HfN (Fm-3m), Ni migration by the vacancy mechanism, on N's site, paired with a vacancy of N
functional: PBEsol on r2SCAN geometries
remark: not checked against measurements
impurity–vacancy binding energy (positive if attractive): 0.11 eV

atomic H adsorbed on Ir(111) precovered with 13.6 F per nm², 1.03 nm² cell
functional: optB88-vdW//rev-vdW-DF2
remark: the same calculation in rev-vdW-DF2 missed its lab check on clean surfaces
energy of formation from H<sub>2</sub>(g): -0.41 eV
shift in adsorption energy vs. the clean surface (positive if weaker): 0.06 eV

non-crystalline InGaZnO<sub>4</sub> formed by cooling at 270 kelvin per picosecond, Zn atom (bonded to 4 O; 4.00 Å from the defect) at an O vacancy holding two H (charge 0; as two H on metals; the missing O was bonded to 1 In, 1 Ga and 2 Zn; nearest metals Ga at 1.8 Å, Zn at 2.0 Å, In at 2.2 Å, Zn at 2.3 Å and In at 3.6 Å)
functional: HSE06 on r2SCAN geometries
remark: such values missed their lab check; a learned potential made the glass
electric quadrupole interaction constant C_Q(⁶⁷Zn): 21.1 MHz

β-Si<sub>3</sub>N<sub>4</sub> (P6<sub>3</sub>/m, no. 176), sulfur-on-nitrogen substitution, Wyckoff position 2c, 3-fold coordinated by Si, mean distance 1.73 Å, elemental reservoirs
functional: HSE06 hybrid DFT
remark: not checked against measurements
defect formation enthalpy with the Fermi energy at midgap: 4.04 eV
q minimizing the formation energy E<sub>f</sub>(q) at E<sub>F</sub> = E<sub>g</sub>/2 above the VBM: 1 e
E<sub>f</sub>(q = +1, E<sub>F</sub> = E<sub>VBM</sub>): 1.15 eV
E<sub>f</sub>(q = -1, E<sub>F</sub> = E<sub>VBM</sub>): 8.95 eV

reaction TiH(N(CH3)2)2Cl* + H* → Ti(N(CH3)2)2Cl* + H2* on Al-terminated γ-TiAl(110)
functional: RPBE//rev-vdW-DF2
remark: this method puts whole depositions too far uphill
energy of reaction with all species adsorbed separately: 0.67 eV

Si(110), with one H on each top Si atom, after adsorbing 0.8 HCl per nm², removal of one surface atom as SiCl(g), 1.25 nm² cell
functional: RPBE//r2SCAN+rVV10
remark: not checked against measurements; a rebuilt layer, which a real surface needn't reach; an upper bound
removal energy at the easiest site found, with any ligands taken from the surface: 4.50 eV

RuO3 adsorbed on Ru(10-11)
functional: rev-vdW-DF2
remark: this method missed its lab check on binding energies
harmonic Gibbs free energy of adsorption at 10 Pa and 200 °C: -4.22 eV
harmonic Gibbs free energy of adsorption at 10 Pa and 300 °C: -3.93 eV
harmonic Gibbs free energy of adsorption at 10 Pa and 400 °C: -3.64 eV

Te-I, silicon at an interstitial site, μ<sub>i</sub> = μ<sub>i</sub>(pure element) for every species
functional: rev-vdW-DF2 with HSE06 band edges
remark: an unsure finite-size correction; a lower state may be missing; not checked against measurements
defect formation enthalpy with the Fermi energy at midgap: 1.66 eV
q minimizing the formation energy E<sub>f</sub>(q) at E<sub>F</sub> = E<sub>g</sub>/2 above the VBM: 2 e

cyclo[CH2CH2CH2CH2CH2CH] adsorbed on W(110)
functional: optB88-vdW//rev-vdW-DF2
remark: the same calculation in rev-vdW-DF2 missed its lab check
E<sub>f</sub> (vs. CH<sub>4</sub>(g), H<sub>2</sub>(g)): 3.53 eV

Ce-doped Pbcn Hf<sub>0.5</sub>Zr<sub>0.5</sub>O<sub>2</sub> (6.25 cat.% Ce), film constrained in plane to the (001) net of the polar phase, biaxially strained by -1%, own lowest-energy orientation, alloy modeled by one Hf<sub>15</sub>Zr<sub>15</sub>Ce<sub>2</sub>O<sub>64</sub> SQS
functional: r2SCAN+rVV10
effective coordination number of cerium: 5.8
mean bond length around Ce: 2.237 Å
effective coordination number of hafnium: 5.8
mean bond length around Hf: 2.086 Å
effective coordination number of zirconium: 5.8
mean bond length around Zr: 2.097 Å

ScRu2 (P63/mmc), r2SCAN structure
functional: LAK
mean Fermi velocity v<sub>F</sub>: 3.46 ×10⁵ m/s

atomic F adsorbed on fluorinated monoclinic ZrO2(001), with 7.5 bridging F per nm², coverage 0.93 per nm²
functional: ωB97M-V//r2SCAN+rVV10
remark: not checked against measurements
energy of adsorption, negative when adsorption is favorable: -1.97 eV
energy of adsorption from half an isolated F<sub>2</sub> molecule: -1.15 eV

diamond (C), vacant C lattice site, charge state +2
functional: DFT (PBEsol)
remark: from a small supercell, whose images affect the defect strongly; a lower structure may have been missed; this charge state may not be the stable one
d(vac–C) for the 4 C atoms closest to the vacancy: 1.69 Å

α-quartz SiO2 (P3221), interstitial He, in the lowest form on its migration path
functional: r2SCAN meta-GGA
remark: not checked against measurements
lowest eigenvalue of the elastic dipole tensor in charge state 0 (positive for lattice expansion): 1.2 eV
median of the three elastic dipole tensor eigenvalues for the defect with charge 0 (positive when the crystal tends to expand): 2.3 eV
elastic dipole tensor, max. principal value (q = 0, > 0 for expansion): 3.5 eV

zinc blende GaAs (F-43m, no. 216), vacancy–nitrogen complex (v<sub>As</sub>–N<sub>As</sub>), charge state -1
functional: r2SCAN meta-GGA
atoms-in-molecules (AIM) charge of one arsenic atom 3.2 Å from the defect's center: -0.66 e
mean Bader charge on 2 As atoms at 3.4 Å from the defect centre: -0.68 e
atoms-in-molecules (AIM) charge of one gallium atom 3.8 Å from the defect's center: 0.88 e
atoms-in-molecules (AIM) charge of one gallium atom 4.0 Å from the defect's center: 0.47 e
atoms-in-molecules (AIM) charge of one gallium atom 4.2 Å from the defect's center: 0.65 e
atoms-in-molecules (AIM) charge of one gallium atom 4.3 Å from the defect's center: 0.64 e

gaseous GaF2Br⁻, doublet, anion of: bromodifluorogallium
functional: ωB97X-D3(BJ)
harmonic vibrational wavenumber (mode 1 of 6, in increasing order): 116 cm^-1
harmonic vibrational wavenumber (mode 2 of 6, in increasing order): 144 cm^-1
harmonic vibrational wavenumber (mode 3 of 6, in increasing order): 200 cm^-1
harmonic vibrational wavenumber (mode 4 of 6, in increasing order): 243 cm^-1
harmonic vibrational wavenumber (mode 5 of 6, in increasing order): 564 cm^-1
harmonic vibrational wavenumber (mode 6 of 6, in increasing order): 570 cm^-1

Mo(NH<sub>3</sub>)F<sub>5</sub>* → MoF<sub>5</sub>* + NH<sub>3</sub>* on the Mo/N-terminated β-Mo<sub>2</sub>N(001) surface
functional: harmonic transition-state theory on RPBE//rev-vdW-DF2
remark: the program warned about an electronic state; a lower minimum than the products' lies just after the saddle
lg(k<sub>rev</sub>/s⁻¹) at 300 °C, site-normalised, unit coverages: -2.6

amorphous mixed oxide of indium, gallium and zinc in the atomic proportions 2:1:2, O atom (neighbours In at 2.08 Å (which has 5 O), In at 2.09 Å (5 O), In at 2.18 Å (6 O); 2.96 Å from the defect) at an O vacancy (charge +1; the missing O was bonded to 3 In and 1 Ga; nearest metals Ga at 1.8 Å, In at 2.4 Å, In at 2.4 Å, In at 2.5 Å and Ga at 3.6 Å)
functional: LAK on r2SCAN geometries
remark: a learned potential made the glass; this form is never the stable one in HSE06
local s spin magnetization inside the PAW sphere: 0.005 electrons
p-electron spin moment of the atom within its PAW sphere: 0.043 electrons

ZrIr3B4 (P63/m), r2SCAN structure
functional: LAK
ballistic-limit conductance per cross-sectional area, current crossing the (0001) plane: 0.530 ×10¹⁵ S/m²
ballistic-limit conductance per cross-sectional area, current crossing the (10-10) plane: 0.300 ×10¹⁵ S/m²
ballistic-limit conductance per cross-sectional area, current crossing the (11-20) plane: 0.300 ×10¹⁵ S/m²
ballistic-limit conductance per cross-sectional area, current crossing the (10-11) plane: 0.491 ×10¹⁵ S/m²

reaction TaBr5(g) + 9 SiH2I2(g) → TaSi2(s) + 9/2 SiI4(g) + 5/2 SiBr2(g) + 9 H2(g)
functional: rev-vdW-DF2
remark: this method missed its lab check, putting depositions too far uphill
E<sub>elec</sub>(products) − E<sub>elec</sub>(reactants): 1.60 eV
ΔG<sub>rxn</sub> (200 °C, each gas at 1 bar): -1.47 eV
ΔG<sub>rxn</sub> (300 °C, each gas at 1 bar): -2.03 eV
ΔG<sub>rxn</sub> (400 °C, each gas at 1 bar): -2.60 eV

amorphous In-Ga-Zn oxide (In:Ga:Zn = 5:1:6), In atom (bonded to 6 O; 2.49 Å from the defect) at interstitial H (charge +1; as a hydroxyl; nearest metals Zn at 2.4 Å, Zn at 2.4 Å, In at 2.5 Å, Zn at 2.8 Å and In at 2.9 Å)
functional: HSE06 on r2SCAN geometries
remark: such values missed their lab check, which had only other elements; a learned potential made the glass
¹¹⁵In quadrupolar coupling constant C_Q: 296 MHz

bare Pt(111), one impact of a neutral 4 eV Xe atom, incident at 45° from the normal, on a line that passes 1.37 Å from Pt at the top and 0.74 Å from Pt at the top, slab at 0 K, at the moment of the greatest force on the projectile
functional: r2SCAN molecular dynamics
remark: one trajectory, not a mean
instantaneous force on the projectile: 7.4 eV/Å
nearest-neighbour projectile–Pt separation d<sub>NN</sub>: 2.27 Å
projectile depth d below the host's uppermost atom (d < 0 above it): -2.14 Å
projectile KE: 2.05 eV

unsaturated Si bond with three Si back-bonds near the SiO<sub>2</sub>/Si<sub>0.75</sub>Ge<sub>0.25</sub>(001) interface, Si<sub>0.75</sub>Ge<sub>0.25</sub> being strained to Si, 0.8 Å into the Si0.75Ge0.25 from interface 2, total charge 0, reaction: Si• + H2O → Si-OH + H
functional: r2SCAN + transition-state theory with a kT/h prefactor
remark: one path at one site in one model; the bonds that change differ from those named; the released atom ends up bonded, not free; the reactants have a lower arrangement; not checked against measurements
common logarithm of the forward rate coefficient in s⁻¹, with zero-point correction, at 125 °C: 4.5
common logarithm of the forward rate coefficient in s⁻¹, with zero-point correction, at 400 °C: 8.2

self-trapped holes (a peroxide at charge +2) in amorphous In-Zn oxide (In:Zn = 1:2), on atoms within a few Å of an O site at the top of the valence band, originally bonded to Zn at 1.99 Å, In at 2.12 Å, In at 2.41 Å, Zn at 2.49 Å
functional: HISS
remark: a learned potential made the glass; not checked against measurements, and a related check on crystals missed; one site in one model
(2+/0) charge transition level below the CBM: 1.78 eV
(2+/0) charge transition level above the VBM: 1.05 eV